We ran DFT-PBEsol on Zr2S [P-3m1] and found that its density of states within about 0.4 eV of the Fermi energy is 0.566 states/eV per atom, its shear modulus (VRH average) is 47.26 GPa, its E_VRH is 126.2 GPa, its second-order elastic constant C11 is 195.7 GPa, its second-order elastic constant C12 is 81.96 GPa and its second-order elastic constant C13 is 92.95 GPa.

We ran hybrid DFT (HSE06) on InPdPtY [P63mc] and found that its density of states within about 0.4 eV of the Fermi energy is 0.474 states/eV per atom.

When LaBaTe2 [P4/mmm] is calculated with v2-sregTM, the density of states within about 0.4 eV of the Fermi energy is 0.531 states/eV per atom.

We ran HISS on neutral Zn on the Hf site (Zn_Hf) in Ga6ZnHf [P4/mmm] (32-site supercell) and found that its density of states within about 0.4 eV of the Fermi energy is 0.310 states/eV per atom.

When a neutral missing Al atom (v_Al) (next to 6 Al, 2 Cu and 2 Ir) in Al6CuIrTi [P4mm] (36-site supercell) is calculated with DFT (LDA), the density of states within about 0.4 eV of the Fermi energy is 0.462 states/eV per atom.

We ran DFT (r2SCAN) on In2Pt18TiHf3 [I4mm] and found that its density of states within about 0.4 eV of the Fermi energy is 0.388 states/eV per atom and its mixing enthalpy with respect to P4/mmm Ti2Pt9In and P4/mmm Hf2Pt9In is 2.682 meV/atom.

We ran BEEF-vdW on GeCr2VS6 [R3] and found that its density of states within about 0.4 eV of the Fermi energy is 0.369 states/eV per atom, its spin polarisation of the electronic states near the Fermi level is 56.10 % and its highest spin magnetic moment among all atomic sites is 2.782 μB.

When Zr5GeSb3 [P63/mcm] is calculated with DFT (LDA), the density of states within about 0.4 eV of the Fermi energy is 0.491 states/eV per atom.

When a neutral native Sc interstitial (Sc_i) in ordered Sc3Ga0.25Al0.75 [P4/mmm] (32-site supercell) is calculated with DFT-PBEsol, the density of states within about 0.4 eV of the Fermi energy is 1.195 states/eV per atom.

We ran r2SCAN+rVV10+SOC on Br substituting for S (6-fold site) in Nb3S4 [P63/m] (4.17% Br) and found that its density of states within about 0.4 eV of the Fermi energy is 0.406 states/eV per atom.

When a Cd-on-Ag substitution (Cd_Ag) in AgPd6Sb [P4/mmm] (1 in every 4 substituted) is calculated with hybrid DFT (HSE06), the density of states within about 0.4 eV of the Fermi energy is 0.492 states/eV per atom.

We ran HISS on Al3IrLa [I4mm] and found that its density of states within about 0.4 eV of the Fermi energy is 0.474 states/eV per atom.